DFT-r2SCAN run on Mg2Co3Sb (R-3m) finished: density of states at the Fermi level with spin-orbit coupling = 0.43 per eV per atom
DFT-r2SCAN run on SrNbF7 (P21/m) finished: stiffness coefficient c46 = -4.6 GPa
DFT-r2SCAN run on RhIrAl2 (P4/mmm), 193Ir Mössbauer resonance finished: iridium isomer shift referenced to metallic iridium = -0.51 mm/s
DFT-r2SCAN run on Pr5GeSi2 (I4/mcm) finished: E_form = -0.7 eV per atom
DFT-HSE06 run on HgRuF5 (C2/c) finished: theoretical energy gap = 1.7 eV
DFT-r2SCAN run on TlTi5Se8 (C2/m) finished: Weiss constant θ = 370 K
DFT-r2SCAN run on CrTiVSe4 (Cm) finished: modulus of elasticity in shear = 46.4 GPa, Young's modulus of elasticity = 113 GPa, Poisson's ratio σ = 0.21, density ρ = 5.55 g/cm3, bulk modulus = 64.8 GPa, universal elastic anisotropy (AU) = 0.17
DFT-r2SCAN run on YMg5Rh6 (Cmmm) finished: imaginary part of the interband dielectric function at 0.5 eV = 69, imaginary part of the interband dielectric function at 0.75 eV = 41, imaginary part of the interband dielectric function at 1 eV = 24, imaginary part of the interband dielectric function at 1.25 eV = 14, imaginary part of the interband dielectric function at 1.5 eV = 13, imaginary part of the interband dielectric function at 2 eV = 15
DFT-HSE06 run on Ba2Pt3IrO12 (C2/m) finished: theoretical Eg (one spin channel) = 1.27 eV
DFT-r2SCAN run on La3MgAg4 (P4/mmm) finished: E_form = -0.2 eV per atom
DFT-r2SCAN run on YMgGa (P63/mmc) finished: imaginary part of the interband dielectric function at 0.5 eV = 26, imaginary part of the interband dielectric function at 0.75 eV = 19, imaginary part of the interband dielectric function at 1 eV = 15, imaginary part of the interband dielectric function at 1.25 eV = 21, imaginary part of the interband dielectric function at 1.5 eV = 28, imaginary part of the interband dielectric function at 2 eV = 27
r2SCAN+rVV10 run on TlPbSnBr6 (P-31c) finished: number of 5s electrons per tin atom in filled states = 1.6, Sn 5s-band center vs. VBM (occupied states) = -6.33 eV, number of 5p electrons per tin atom in filled states = 1.7, number of 4p electrons per bromine atom in filled states = 5.3, Br 4p-band center vs. VBM (occupied states) = -2.77 eV
DFT-r2SCAN run on scandium dihydrogen phosphate (R3c) finished: conduction-band effective mass parallel to the ab plane = 7.5 m0, electron effective mass along c = 5.3 m0
DFT-r2SCAN run on Y3Au2In3 (P-62m) finished: bulk modulus K = 78 GPa
DFT-r2SCAN run on Mn4Pt15Zn (P4/mmm) finished: volume = 15 Å³/atom
DFT-r2SCAN run on Li3YBi2 (P-3m1) finished: bulk-to-shear modulus ratio = 1.31, vl = 3.61 km s⁻¹, shear sound velocity = 2.22 km s⁻¹, average sound speed v_avg = 2.45 km s⁻¹, characteristic Debye temperature Θ = 258 K, minimum lattice thermal conductivity = 0.56 W m⁻¹ K⁻¹
r2SCAN+U run on Al2V2O7 (C2/c) finished: stiffness coefficient c44 = 38.1 GPa, stiffness coefficient c55 = 62.0 GPa, stiffness coefficient c66 = 81.8 GPa, stiffness coefficient c15 = 21.3 GPa, stiffness coefficient c25 = 12.0 GPa, stiffness coefficient c35 = -1.2 GPa
r2SCAN+rVV10 run on C18H12F4N2S2 (P21/c) finished: E_form = -0.2 eV per atom
DFT-r2SCAN run on LaCoCuGe2 (I-4m2) finished: bulk modulus K = 103 GPa
DFT-r2SCAN run on bcc vanadium finished: imaginary part of the interband dielectric function at 0.5 eV = 5.6, imaginary part of the interband dielectric function at 0.75 eV = 7.3, imaginary part of the interband dielectric function at 1 eV = 9.0, imaginary part of the interband dielectric function at 1.25 eV = 8.8, imaginary part of the interband dielectric function at 1.5 eV = 9.8, imaginary part of the interband dielectric function at 2 eV = 20
r2SCAN+U run on Ti2VO2(PO4)2 (P21/c) finished: ∂Eg/∂p = -11.9 meV/GPa, theoretical bandgap volume deformation potential αV = 1.23 eV, theoretical dE_g^dir/d ln V = 1.23 eV, d ln M/d ln V = 0.23, bulk modulus = 103 GPa
DFT-r2SCAN run on Y2CuSi3 (P6/mmm) finished: Re(ε) at 633 nm = 2.8, Im(ε) at 633 nm = 26
r2SCAN+rVV10 run on ordered Hg0.2Cd0.8Se (R3m) finished: E_form = -0.6 eV per atom
DFT-r2SCAN run on Mg4PdAg2In (R-3m) finished: number of 4d electrons per palladium atom in filled states = 9.7, barycentre of the filled part of the Pd 4d band referenced to the Fermi energy = -3.09 eV, number of 4d electrons per silver atom in filled states = 9.9, barycentre of the filled part of the Ag 4d band referenced to the Fermi energy = -5.47 eV, number of 5s electrons per indium atom in filled states = 1.6, barycentre of the filled part of the In 5s band referenced to the Fermi energy = -5.88 eV